Simulation summary

- Cu-segregated Rh(111)/TiN(001) coincidence interface, most stable site, one solute atom per 1.00 nm², matched at 16:11 surface cells, rotated by 4.3°, TiN strained by 2.4% and -0.8%: r2SCAN meta-GGA (remark: an idealized interface, with no sites tried inside the TiN) minimum Cu-Rh distance from the solute 2.61 Å, q$_{Bader}$ of the Cu solute 0.24 e, atomic magnetic moment of the Cu solute, Hirshfeld partitioning 0.00 μ_B, site volume of the Cu solute from Voronoi tessellation 13.4 Å³